First-principles data

Formula, Functional, Remark, log10 of the pseudo-first-order rate constant in s⁻¹ at 100 Pa of co-reactant and 200 °C, log10 of the pseudo-first-order rate constant in s⁻¹ at 100 Pa of co-reactant and 300 °C, log10 of the pseudo-first-order rate constant in s⁻¹ at 100 Pa of co-reactant and 400 °C
gas-phase reaction Nb(OMe)5 + H2O → Nb(OH)(OMe)4 + MeOH, transition-state theory on ωB97M-V//PBE0-D3(BJ), not checked against measurements; the saddle lies below the separated products; the reactants first form a complex; the barrier from the reactants' complex may be much higher, 3.3, 3.0, 2.8
gas-phase reaction TaI5 + HF → TaFI4 + HI, transition-state theory on CCSD(T)//PBE0-D3(BJ), not checked against measurements; the barrier from the reactants' complex may be much higher, 1.1, 1.5, 1.7